formula & symmetry & theory & result \\
\hline
rhombohedral MnTl$_{2}$GeBr$_{6}$ & R$\bar{3}$, rhombohedral & r2SCAN+U+rVV10 & electron effective mass m$_{n}$* (density of states) 0.99 m₀; effective density of states at the conduction band edge at 300 K 2.5e+19 cm^-3; E(next same-spin CB) − E(lowest CB) 0.44 eV; hole effective mass 1.3 m₀; m*$_{DOS}$,h 1.7 m₀; N$_{v}$ at 300 K 5.5e+19 cm^-3 \\
Cs6OTe2 & Fm-3m & r2SCAN+rVV10 & electron effective mass m$_{n}$* (density of states) 0.39 m₀; effective density of states at the conduction band edge at 300 K 6.2e+18 cm^-3; E$_{CB2}$ − E$_{CB1}$ 0.50 eV; hole effective mass 1.1 m₀; m*$_{DOS}$,h 2.0 m₀; N$_{v}$ at 300 K 7.3e+19 cm^-3 \\
trigonal Ag$_{3}$FrO$_{2}$ & P$\bar{3}$m1, trigonal & r2SCAN+rVV10 & electron effective mass m$_{n}$* (density of states) 1.4 m₀; effective density of states at the conduction band edge at 300 K 4.2e+19 cm^-3; E$_{CB2}$ − E$_{CB1}$ 1.56 eV; hole effective mass 0.91 m₀; m*$_{DOS}$,h 1.7 m₀; N$_{v}$ at 300 K 5.8e+19 cm^-3 \\
trigonal TaNaTeO$_{6}$ & P$\bar{3}$1c, trigonal & r²SCAN & electron effective mass m$_{n}$* (density of states) 1.2 m₀; effective density of states at the conduction band edge at 300 K 3.3e+19 cm^-3; E$_{CB2}$ − E$_{CB1}$ 0.00 eV; hole effective mass 6.2 m₀; m*$_{DOS}$,h 18 m₀; N$_{v}$ at 300 K 1.9e+21 cm^-3 \\
monoclinic Mo$_{2}$MgBa$_{3}$O$_{9}$ & C2, monoclinic & r2SCAN+U & electron effective mass m$_{n}$* (density of states) 4.4 m₀; effective density of states at the conduction band edge at 300 K 2.3e+20 cm^-3; E(next same-spin CB) − E(lowest CB) 0.43 eV; hole effective mass 3.5 m₀; m*$_{DOS}$,h 3.0 m₀; N$_{v}$ at 300 K 1.3e+20 cm^-3 \\
triclinic MnPO$_{4}$ & P$\bar{1}$, triclinic & r2SCAN+U & electron effective mass m$_{n}$* (density of states) 2.4 m₀; effective density of states at the conduction band edge at 300 K 9.5e+19 cm^-3; E(next same-spin CB) − E(lowest CB) 2.35 eV; hole effective mass 4.3 m₀; m*$_{DOS}$,h 4.5 m₀; N$_{v}$ at 300 K 2.4e+20 cm^-3 \\
tetragonal SnAl$_{2}$Se$_{4}$ & I4/m, tetragonal & r2SCAN+rVV10 & electron effective mass m$_{n}$* (density of states) 0.52 m₀; effective density of states at the conduction band edge at 300 K 9.3e+18 cm^-3; E$_{CB2}$ − E$_{CB1}$ 2.32 eV; hole effective mass 0.89 m₀; m*$_{DOS}$,h 4.2 m₀; N$_{v}$ at 300 K 2.2e+20 cm^-3 \\
monoclinic PdPrKO$_{3}$ & C2/m, monoclinic & r²SCAN & electron effective mass m$_{n}$* (density of states) 2.4 m₀; effective density of states at the conduction band edge at 300 K 9.5e+19 cm^-3; E$_{CB2}$ − E$_{CB1}$ 0.09 eV; hole effective mass 3.2 m₀; m*$_{DOS}$,h 8.1 m₀; N$_{v}$ at 300 K 5.8e+20 cm^-3 \\
orthorhombic SnZnSr$_{2}$O$_{5}$ & Cmc2$_{1}$, orthorhombic & r²SCAN & electron effective mass m$_{n}$* (density of states) 0.33 m₀; effective density of states at the conduction band edge at 300 K 4.8e+18 cm^-3; E$_{CB2}$ − E$_{CB1}$ 1.19 eV; hole effective mass 3.0 m₀; m*$_{DOS}$,h 4.9 m₀; N$_{v}$ at 300 K 2.7e+20 cm^-3 \\
orthorhombic Rb$_{2}$TeSe$_{2}$ & Cmc2$_{1}$, orthorhombic & r2SCAN+rVV10 & electron effective mass m$_{n}$* (density of states) 1.5 m₀; effective density of states at the conduction band edge at 300 K 4.8e+19 cm^-3; E$_{CB2}$ − E$_{CB1}$ 0.31 eV; hole effective mass 1.3 m₀; m*$_{DOS}$,h 2.0 m₀; N$_{v}$ at 300 K 6.9e+19 cm^-3 \\
Sc$_{2}$Ca$_{3}$Si$_{3}$O$_{12}$ garnet & - & r²SCAN & electron effective mass m$_{n}$* (density of states) 0.91 m₀; effective density of states at the conduction band edge at 300 K 2.2e+19 cm^-3; E$_{CB2}$ − E$_{CB1}$ 0.67 eV; hole effective mass 3.7 m₀; m*$_{DOS}$,h 3.0 m₀; N$_{v}$ at 300 K 1.3e+20 cm^-3 \\
NaCeSe2 & R-3m & r2SCAN+rVV10 & electron effective mass m$_{n}$* (density of states) 8.9 m₀; effective density of states at the conduction band edge at 300 K 6.7e+20 cm^-3; E(next same-spin CB) − E(lowest CB) 0.00 eV; energy of the opposite-spin conduction band minimum above the CBM 0.19 eV; hole effective mass 38 m₀; m*$_{DOS}$,h 23 m₀ \\